Computed values

According to a learned potential, harmonic, on a structure that the potential relaxed and DFT didn't, K2NaRuO5 [P3121, #152] has a lowest Γ-point optical phonon frequency from a machine-learned potential (negative if imaginary) of -79 cm⁻¹, a MLIP highest zone-center phonon frequency without the non-analytical correction of 784 cm⁻¹, a minimum phonon frequency over cell-doubling q-points with a machine-learned interatomic potential (negative values denote imaginary frequencies) of -75 cm⁻¹, a largest imaginary phonon frequency from a machine-learning potential (given as negative, 0 if none) of -79 cm⁻¹ and a MLIP maximum phonon frequency of 798 cm⁻¹.
According to a learned potential, harmonic, on a structure that the potential relaxed and DFT didn't, AgIn(SO4)2 [C2/m, #12] has a lowest Γ-point optical phonon frequency from a machine-learned potential (negative if imaginary) of 39 cm⁻¹, a MLIP highest zone-center phonon frequency without the non-analytical correction of 1308 cm⁻¹, a minimum phonon frequency over cell-doubling q-points with a machine-learned interatomic potential (negative values denote imaginary frequencies) of 22 cm⁻¹, a largest imaginary phonon frequency from a machine-learning potential (given as negative, 0 if none) of 0 cm⁻¹, a MLIP maximum phonon frequency of 1331 cm⁻¹ and a first moment of the normalised phonon DOS from a machine-learned potential of 485 cm⁻¹.
At the a learned potential, harmonic, on a structure that the potential relaxed and DFT didn't level, Ba21W6MoO42 [R-3] shows a lowest Γ-point optical phonon frequency from a machine-learned potential (negative if imaginary) of 20 cm⁻¹, a MLIP highest zone-center phonon frequency without the non-analytical correction of 802 cm⁻¹, a minimum phonon frequency over cell-doubling q-points with a machine-learned interatomic potential (negative values denote imaginary frequencies) of -16 cm⁻¹, a largest imaginary phonon frequency from a machine-learning potential (given as negative, 0 if none) of -16 cm⁻¹ and a MLIP maximum phonon frequency of 802 cm⁻¹.
According to a learned potential, harmonic, on a structure that the potential relaxed and DFT didn't, BaLuO2H [P31, #144] has a lowest Γ-point optical phonon frequency from a machine-learned potential (negative if imaginary) of 48 cm⁻¹, a MLIP highest zone-center phonon frequency without the non-analytical correction of 1464 cm⁻¹, a minimum phonon frequency over cell-doubling q-points with a machine-learned interatomic potential (negative values denote imaginary frequencies) of 27 cm⁻¹, a largest imaginary phonon frequency from a machine-learning potential (given as negative, 0 if none) of 0 cm⁻¹, a MLIP maximum phonon frequency of 1486 cm⁻¹ and a first moment of the normalised phonon DOS from a machine-learned potential of 370 cm⁻¹.
According to a learned potential, harmonic, on a structure that the potential relaxed and DFT didn't, Ni16Ge15Te [Pm, #6] has a lowest Γ-point optical phonon frequency from a machine-learned potential (negative if imaginary) of 72 cm⁻¹, a MLIP highest zone-center phonon frequency without the non-analytical correction of 286 cm⁻¹, a minimum phonon frequency over cell-doubling q-points with a machine-learned interatomic potential (negative values denote imaginary frequencies) of 46 cm⁻¹, a largest imaginary phonon frequency from a machine-learning potential (given as negative, 0 if none) of 0 cm⁻¹, a MLIP maximum phonon frequency of 286 cm⁻¹ and a first moment of the normalised phonon DOS from a machine-learned potential of 182 cm⁻¹.